Computed values

At the r2SCAN meta-GGA level, Mn2Fe3Al (space group Cmmm) shows a largest atom-resolved magnetic moment of 3.22 μB, a magnetization of 0.00 T, a Fermi-level spin polarization magnitude of 0.00 % and an energetic preference for ferromagnetism over the lowest-lying alternative ordering of -65 meV per magnetic atom.
At the r2SCAN meta-GGA level, orthorhombic cobalt indium germanide (Co3In2Ge2) (space group #71) shows a largest atom-resolved magnetic moment of 0.90 μB, a magnetization of 0.17 T, a Fermi-level spin polarization magnitude of 17 % and an energetic preference for ferromagnetism over the lowest-lying alternative ordering of 7 meV per magnetic atom.
At the r²SCAN+U level, Ca2AlCrO5 (space group Ima2) shows a largest atom-resolved magnetic moment of 2.35 μB, a magnetization of 0.00 T and an energetic preference for ferromagnetism over the lowest-lying alternative ordering of -85 meV per magnetic atom.
At the r²SCAN+U level, monoclinic silver vanadium oxide (Ag3V4O12) (space group #5) shows a largest atom-resolved magnetic moment of 0.26 μB, a magnetization of 0.04 T, a Fermi-level spin polarization magnitude of 100 % and an energetic preference for ferromagnetism over the lowest-lying alternative ordering of 10 meV per magnetic atom.
According to r²SCAN+U, orthorhombic SrCuO2 has a largest atom-resolved magnetic moment of 0.58 μB, a magnetization of 0.00 T and an energetic preference for ferromagnetism over the lowest-lying alternative ordering of -158 meV per magnetic atom.
Experiment gives Mn3.5Ga0.5N (alloy, perovskite, Pm-3m) a saturation moment per atom of 0.143 μB (0 K). According to r2SCAN meta-GGA, tetragonal manganese gallium nitride (Mn7GaN2) (space group #123) (remark: the magnetic order is undecided) has a largest atom-resolved magnetic moment of 4.20 μB, a magnetization of 0.92 T, a Fermi-level spin polarization magnitude of 44 % and an energetic preference for ferromagnetism over the lowest-lying alternative ordering of -96 meV per magnetic atom.
According to r2SCAN meta-GGA, hexagonal intermetallic CeCuIn (space group #189) (remark: the magnetic order is undecided) has a largest atom-resolved magnetic moment of 1.05 μB, a magnetization of 0.22 T, a Fermi-level spin polarization magnitude of 51 % and an energetic preference for ferromagnetism over the lowest-lying alternative ordering of 0.0 meV per magnetic atom.
According to r2SCAN meta-GGA, ErFe2Co3 (space group P6/mmm) (remark: 4f moments left out) has a largest atom-resolved magnetic moment of 2.81 μB, a magnetization of 1.35 T, a Fermi-level spin polarization magnitude of 49 % and an energetic preference for ferromagnetism over the lowest-lying alternative ordering of 139 meV per magnetic atom.
According to r2SCAN meta-GGA, tetragonal intermetallic MnRuAl2 (space group #123) has a largest atom-resolved magnetic moment of 3.15 μB, a magnetization of 0.00 T, a Fermi-level spin polarization magnitude of 0.00 % and an energetic preference for ferromagnetism over the lowest-lying alternative ordering of -33 meV per magnetic atom.
At the r²SCAN+U level, orthorhombic copper manganese vanadium oxide (CuMnVO4) (space group #63) shows a largest atom-resolved magnetic moment of 4.20 μB, a magnetization of 0.00 T and an energetic preference for ferromagnetism over the lowest-lying alternative ordering of -7 meV per magnetic atom.
At the r2SCAN meta-GGA level, orthorhombic intermetallic Mn5Co3 (space group #65) shows a largest atom-resolved magnetic moment of 3.41 μB, a magnetization of 1.67 T and a Fermi-level spin polarization magnitude of 87 %.
According to r2SCAN meta-GGA, rhombohedral silver chromium fluoride (Ag6CrF12) (space group #148) (remark: the magnetic order is undecided) has a largest atom-resolved magnetic moment of 2.16 μB, a magnetization of 0.00 T and a Fermi-level spin polarization magnitude of 100 %.
According to r2SCAN meta-GGA, hexagonal intermetallic Fe3Zn4 (space group #176) has a largest atom-resolved magnetic moment of 2.76 μB, a magnetization of 1.02 T, a Fermi-level spin polarization magnitude of 19 % and an energetic preference for ferromagnetism over the lowest-lying alternative ordering of 58 meV per magnetic atom.
At the r2SCAN meta-GGA level, Zr4Ti3 (space group P-6) shows a largest atom-resolved magnetic moment of 0.62 μB, a magnetization of 0.02 T and a Fermi-level spin polarization magnitude of 5 %.
According to r2SCAN meta-GGA, orthorhombic manganese cobalt boride (MnCoB3) (space group #63) (remark: the magnetic order is undecided) has a largest atom-resolved magnetic moment of 2.29 μB, a magnetization of 0.00 T, a Fermi-level spin polarization magnitude of 0.00 % and an energetic preference for ferromagnetism over the lowest-lying alternative ordering of -3 meV per magnetic atom.
According to r2SCAN meta-GGA, trigonal strontium nickel niobium oxide (Sr3NiNb2O9) (space group #164) has a largest atom-resolved magnetic moment of 1.66 μB, a magnetization of 0.00 T and an energetic preference for ferromagnetism over the lowest-lying alternative ordering of -4 meV per magnetic atom.
At the r2SCAN meta-GGA level, VCr2C2 (space group Cmcm) shows a largest atom-resolved magnetic moment of 1.83 μB, a magnetization of 0.00 T, a Fermi-level spin polarization magnitude of 0.00 % and an energetic preference for ferromagnetism over the lowest-lying alternative ordering of -117 meV per magnetic atom.
At the r2SCAN meta-GGA level, trigonal intermetallic Mn2Ga3 (space group #164) (remark: the magnetic order is undecided) shows a largest atom-resolved magnetic moment of 3.38 μB, a magnetization of 0.96 T, a Fermi-level spin polarization magnitude of 33 % and an energetic preference for ferromagnetism over the lowest-lying alternative ordering of 0.0 meV per magnetic atom.
At the r²SCAN+U level, triclinic MgNiAs2O6 (space group #1) shows a largest atom-resolved magnetic moment of 1.68 μB and an energetic preference for ferromagnetism over the lowest-lying alternative ordering of -7 meV per magnetic atom.
According to r²SCAN+U, rhombohedral nickel rhodium fluoride (NiRhF6) (space group #148) has a largest atom-resolved magnetic moment of 1.76 μB, a magnetization of 0.37 T and an energetic preference for ferromagnetism over the lowest-lying alternative ordering of 5 meV per magnetic atom.
At the r2SCAN meta-GGA level, tetragonal intermetallic Fe13Ir3 (space group #123) shows a largest atom-resolved magnetic moment of 2.99 μB, a magnetization of 2.27 T, a Fermi-level spin polarization magnitude of 19 % and an energetic preference for ferromagnetism over the lowest-lying alternative ordering of 111 meV per magnetic atom.
According to r2SCAN meta-GGA, triclinic lanthanum vanadium oxide (La11V4O26) (space group #2) (remark: the magnetic order is undecided) has a largest atom-resolved magnetic moment of 0.36 μB, a magnetization of 0.02 T, a Fermi-level spin polarization magnitude of 100 % and an energetic preference for ferromagnetism over the lowest-lying alternative ordering of 0.0 meV per magnetic atom.
At the HSE06 hybrid DFT level, trigonal aluminum vanadium oxide (Al2V4O9) (space group #165) (remark: the magnetic order is undecided) shows a largest atom-resolved magnetic moment of 1.49 μB, a magnetization of 0.00 T and an energetic preference for ferromagnetism over the lowest-lying alternative ordering of -22 meV per magnetic atom.
Experimentally, Co2MnSi (Fm-3m) has an ordered moment of 3.57 μB (Heusler, for Mn) and a saturation magnetisation of 1.256 T (L21). According to r2SCAN meta-GGA, full-Heusler Co2MnSi has a largest atom-resolved magnetic moment of 3.08 μB, a magnetization of 1.34 T, a Fermi-level spin polarization magnitude of 100 % and an energetic preference for ferromagnetism over the lowest-lying alternative ordering of 182 meV per magnetic atom.
According to r²SCAN+U, Sc2Cr2O7 (space group C2/m) has a largest atom-resolved magnetic moment of 1.49 μB, a magnetization of 0.00 T and an energetic preference for ferromagnetism over the lowest-lying alternative ordering of -53 meV per magnetic atom.
According to DFT (PBEsol), tetragonal intermetallic Y2Mg2Ti (space group #139) (remark: the magnetic order is undecided) has a largest atom-resolved magnetic moment of 0.52 μB, a magnetization of 0.00 T, a Fermi-level spin polarization magnitude of 0.00 % and an energetic preference for ferromagnetism over the lowest-lying alternative ordering of -4 meV per magnetic atom.
According to r2SCAN meta-GGA, LaCo2AsN (space group Cmcm) has a largest atom-resolved magnetic moment of 1.43 μB, a magnetization of 0.00 T, a Fermi-level spin polarization magnitude of 0.00 % and an energetic preference for ferromagnetism over the lowest-lying alternative ordering of -20.1 meV per magnetic atom.
At the r²SCAN+U level, orthorhombic Li2MnGeO4 (space group #31) shows a largest atom-resolved magnetic moment of 4.07 μB, a magnetization of 0.00 T and an energetic preference for ferromagnetism over the lowest-lying alternative ordering of -4 meV per magnetic atom.
At the r2SCAN meta-GGA level, monoclinic barium ruthenium oxide (Ba2Ru3O10) (space group #12) shows a largest atom-resolved magnetic moment of 1.44 μB, a magnetization of 0.00 T and an energetic preference for ferromagnetism over the lowest-lying alternative ordering of -90 meV per magnetic atom.
According to r2SCAN meta-GGA, paramontroseite VO2 (space group #62) has a largest atom-resolved magnetic moment of 0.85 μB, a magnetization of 0.37 T, a Fermi-level spin polarization magnitude of 100 % and an energetic preference for ferromagnetism over the lowest-lying alternative ordering of 14 meV per magnetic atom.
At the r2SCAN meta-GGA level, orthorhombic potassium lithium iron oxide (KLi2FeO3) (space group #63) shows a largest atom-resolved magnetic moment of 3.51 μB, a magnetization of 0.00 T and an energetic preference for ferromagnetism over the lowest-lying alternative ordering of -224 meV per magnetic atom.
According to r²SCAN+U, cubic yttrium aluminum vanadium oxide (Y3Al3V2O12) (space group #230) (remark: the magnetic order is undecided) has a largest atom-resolved magnetic moment of 1.56 μB, a magnetization of 0.21 T and an energetic preference for ferromagnetism over the lowest-lying alternative ordering of 0.0 meV per magnetic atom.